MACE-MPA-0 (machine-learned potential) gives Mg6SnZnSe8 (space group C2/m) a mean atomic volume of 21.6 Å³ per atom.

LDA gives ordered InAs<sub>0.5</sub>Sb<sub>0.5</sub> (space group P-4m2, #115) a mean atomic volume of 30.6 Å³ per atom.